DFT results

Formula; Space group; System; Functional; Remark; Result
bare diamond(100) with an (2×1) reconstruction of symmetric dimers; -; "surface C atom (bonded to 3 C, and to O of the adsorbate; 0.1 Å above the adsorbate-free surface's top heavy atom; one of 2 alike) beside reacted acetic acid (split into C2H3O2 (on C) and H (on C)), coverage = 0.99/nm2"; PBEsol ΔSCF on r2SCAN+rVV10 geometries; other products may be lower; "C 1s binding energy (referenced to the vacuum level of the adsorbate-free surface, calibrated to one measured line) 291.75 eV; ΔBE(C 1s) vs. the substrate peak 0.69 eV"
α-cristobalite SiO2(101) with single silanols (one OH per surface Si) at 4.9 per nm²; -; "reaction O-VOCl2* + H2O → O-VCl2(OH)2* (addition across a double bond; following O-H* + VOCl3 → O-VOCl2* + HCl; the grafted V is bonded to one O of the surface), 1.63 nm² supercell"; ωB97M-V//r2SCAN+rVV10; not checked against measurements; "E_a (relative to the adsorbed state) 1.45 eV; energy of the transition state above the separated reactants 0.78 eV; reverse activation barrier E_a(rev) 0.10 eV"
a shorted capacitor of polar (Pca21) HfO2 (001) between Mo(110) electrodes; -; 8 cation planes thick, bcc Mo strained to fit the film, abrupt single-domain model, polarization counted from cubic fluorite, with 1/2 O added and 1/2 H added for each outermost cation at its top interface, polarized away from the top interface; r2SCAN+rVV10; the same calculation in HSE06 missed its lab check; "electron barrier Φ_e at the interface with negative bound polarization charge 1.96 eV; electron Schottky barrier height with polarization pointing toward the interface 2.37 eV; hole barrier Φ_h at the interface with negative bound polarization charge 3.01 eV; hole barrier Φ_h at the interface with positive bound polarization charge 2.60 eV"
intermediate of the gas-phase ligand exchange Cu(dmap)2 + SiH2I2 → Cu(dmap)I + SiH2IOCH(CH2N(CH3)2)(CH3); -; "doublet, with both the old and the new bonds; dmap: 1-dimethylamino-2-propoxide"; r2SCAN-D4//ωB97X-D3(BJ); not checked against measurements; enthalpy relative to the separated reactants at 298 K -64.1 kJ mol⁻¹
Cu; Fm-3m; Co-N pair (Co on Cu's site and interstitial N), 108-site supercell; r2SCAN; "not checked against measurements; the functionals find different magnetic states; a lower filling of the d orbitals may be missing"; E_b of the most stable configuration found (E_b > 0 for attraction) 0.399 eV
gas-phase dissociative ionization e⁻ + MnCp(CO)(SMe2) → Mn(CO)(SMe2)⁺ + Cp + 2 e⁻; -; -; B2GP-PLYP-D3(BJ)//ωB97X-D3(BJ); "not checked against measurements; spin-contaminated"; 0 K thermochemical limit for the reaction 8.92 eV
La2O3(0001) (hexagonal, hydroxylated, 10.0 OH/nm²); -; "Ta atom (in C8H20N2OTa; bonded to 2 N and O, and to 2 O of the surface) of the adsorbed product of the step O-Ta(NtBu)(NEt2)2* + H2O → O-Ta(NtBu)(NEt2)(OH)* + HNEt2 (earlier: Ta(NtBu)(NEt2)3 binds at O-H and loses NEt2 as HNEt2), coverage = 0.83/nm2"; r2SCAN+rVV10; "one of several forms of this termination; the surface is metastable, as it has a lower form; the product may have lower forms"; "smallest bonded Ta–N distance 1.82 Å; longest Ta–N bond 2.03 Å; bond distance R(Ta–O) 2.02 Å; distance from Ta to the nearest surface O atom 1.89 Å; longest Ta–O bond length to the surface 2.21 Å; height z (z = 0 at the top heavy atom of the adsorbate-free surface) 1.5 Å"
the reaction N2* → 2 N* on Al/Cu-terminated η2-CuAl(001) (axes b < c < a); -; -; optB88-vdW//rev-vdW-DF2; not checked against measurements; ΔE_rxn (species adsorbed separately) -0.84 eV
adsorbate-free Si(111) (2×2) surface with adatoms and rest atoms; -; "surface Si atom (bonded to 3 Si, and to Ga of the adsorbate; 1.1 Å below the adsorbate-free surface's top heavy atom) beside reacted GaMe3 (split into C2H6Ga (on Si) and CH3 (on Si)), coverage = 0.65/nm2"; HSE06 ΔSCF on r2SCAN+rVV10 geometries; "its lab check passed, but had no case like this; the real surface's full reconstruction is left out; other products may be lower"; "Si 2p3/2 binding energy (referenced to the vacuum level of the adsorbate-free surface, calibrated to one measured line) 103.94 eV; ΔBE(Si 2p3/2) vs. the substrate peak -0.17 eV"
reaction SiF* + H* → HF* + Si* on Si-terminated HfSi(210) (axes b < c < a); -; -; r2SCAN+rVV10//rev-vdW-DF2; not checked against measurements; ΔE_rxn (species adsorbed separately) 0.64 eV
volume diffusion of W in BCC Mo; -; -; RPBE; the same calculation in r2SCAN missed its lab check; "relative energy of substitutional W, referenced to the most stable W state there 0.00 eV; ΔE(W_Mo–V_Mo) vs. the lowest-energy W configuration there 2.76 eV"
amorphous InGaZnO4 of low density (5.53 g/cm³); -; "In atom (neighbours O at 2.07, 2.10, 2.27, 2.39 and 2.44 Å; nearest metal Zn at 3.14 Å; 2.1 Å from the defect) with the most spin in its sphere at an O vacancy with one H 2.1 Å away (charge 0; as H on metal; the missing O was bonded to 2 In and 1 Zn; the metals nearest to the vacant site are In at 2.1 Å, In at 2.1 Å, Zn at 2.4 Å, Zn at 3.6 Å and Zn at 3.6 Å)"; r2SCAN; "a learned potential made the glass; the structure isn't a minimum in HSE06; it may ionize in a larger cell; this form is never the stable one in HSE06"; "l = 0 component of the spin population in the atom's PAW augmentation sphere 0.108 electrons; on-site p spin magnetisation within the PAW radius 0.059 electrons; d-orbital spin population in the atom's PAW sphere 0.003 electrons"
SiMe3(NMe2) adsorbed on a free monolayer of MoSe2; -; coverage 0.66 per nm², intact; RPBE-D3//r2SCAN+rVV10; not checked against measurements; adsorption energy, defined as E(adsorbate/surface) − E(surface) − E(free adsorbate) -0.63 eV
wurtzite GaN; -; P_N-N_i complex, charge 0, spin 1/2, about Cs symmetry, nucleus: Ga with 4 N at 1.90 to 1.94 Å and 1 P at 2.67 Å, 2.67 Å from the atom with the most spin, mean of 2 alike; PBEsol on HSE06 geometries; -; "C_Q(⁶⁹Ga) 34.0 MHz; atomic spin population (Voronoi partitioning) 0.014 electrons"
the aqueous cleavage of the Si-Br bond of Si(SiH3)3-Br (a cluster model of silicon after a halogen's etch) by acid hydrolysis with H3O⁺; -; 2 further explicit waters, etchant at 1 mol/L, associative path; ωB97M-V/C-PCM//B3LYP-D4; "this method missed its lab check; probably too high, as the hydronium must stay beside the bond"; "Gibbs energy change ΔG for forming the prereaction complex from the separated reactants at 25 °C 41.4 kJ mol⁻¹; ΔG_IM relative to the sum of the isolated reactants (adduct intermediate, T = 25 °C) 62.7 kJ mol⁻¹; Gibbs free energy change from the separated reactants to the product complex at 25 °C 76.0 kJ mol⁻¹"
(001)-cut slab of alpha-PbO2-type TiO2 (Pbcn) with 6 cationic layers and vacuum on both sides; -; 2 HF adsorbed per side per 50 Å², (2×1) surface unit cell, indices of the 4.5 × 5.5 × 4.9 Å bulk cell; one-shot HSE06 on r2SCAN+rVV10 orbitals and geometries; "this method missed its lab check; sensitive to the arrangement of H; the k-mesh can miss a band edge"; depth of the bulk valence band maximum below the average of the two surface vacuum levels 8.68 eV
Ni2Al3; P-3m1; O at a vacancy of Ni near Ni on Al's site, replacing one 1a Al atom; r2SCAN; it's magnetic in only some functionals; "Ω_rel (supercell size: 180 sites) -0.7 Å^3; shortest defect–Al distance 1.77 Å; net atomic charge of the O defect atom from Bader analysis -1.80 e"
substitutional Co on Mo sites at the MoSi2(110)/TiN(111) interface (tetragonal MoSi2, Ti-terminated TiN); -; solute replacing Mo, d = 3.5 Å from the interface plane, solute density 1/0.71 nm⁻², coincidence cell 4:9, twist 0.1°, ε(TiN) = 0.9%, 0.6%; r2SCAN; "not checked against measurements; an idealized interface, with no sites tried inside the TiN"; energy change on moving the solute from a substitutional site in bulk MoSi2 to the segregation site -0.11 eV
2H-MoS2; -; point defect Mg_Mo; DD-RSH-CAM; the carriers may be the host's own; transition level ε(-/2-) measured down from the CBM 0.51 eV
pristine (110) face of NiAl; -; ordered monolayer of the carboxylic acid C7H5F9O2 (R-COOH → RCOO* + ½ H2, R = 1H,1H,2H,2H-perfluorohexyl), 2.47 molecules/nm², 2 per cell; r2SCAN+rVV10 on rev-vdW-DF2 geometries; "this kind of calculation missed its lab check; such changes were mostly too negative"; ΔWF upon coating -1.05 eV
m-HfO2 (111) slab in vacuum (P21/c, 5 cation layers); -; double-sided HCl adsorption, 3 per side per 49 Å² cell; r2SCAN+rVV10; "the same calculation in HSE06 missed its lab check; sensitive to the arrangement of H; the k-mesh can miss a band edge"; depth of the bulk valence band maximum below the average of the two surface vacuum levels 9.06 eV
amorphous In-Ga-Zn oxide (In:Ga:Zn = 1:1:2); -; Zn atom (bonded to 4 O at 1.89 to 2.08 Å), defect-free, quenched sample 8; HSE06 on r2SCAN geometries; "such values missed their lab check; a learned potential made the glass"; ⁶⁷Zn NMR quadrupolar coupling parameter C_Q 21.3 MHz
V_O–2H complex near the HfO2/Si(001) interface; -; depth 2.7 Å into a-HfO2 above interface 1, the upper Si(001) face; r2SCAN; "one site in one model; a nearby site is lower; a lower state of another sort isn't counted; a lower structure may be missing; not checked against measurements"; passivation energy relative to H2 molecules (negative if exothermic) with the Fermi level at Si midgap -0.39 eV
F-43m AlSb host with germanium incorporated at 3.12% of the antimony lattice positions (5.4×10²⁰ cm⁻³); -; periodically arranged neutral impurities, cell dimensions from r2SCAN+rVV10 for the undoped crystal, no spin-orbit interaction; r2SCAN; the same calculation in HSE06 missed its lab check; "computed hole-induced band gap change in the pristine host (jellium model, equal carrier density) 0.017 eV; optical effective mass of the undoped host with the same number of holes in a jellium background 0.419 m₀; unscreened plasma energy of the pristine host with as many holes and a uniform compensating background charge 1.33 eV"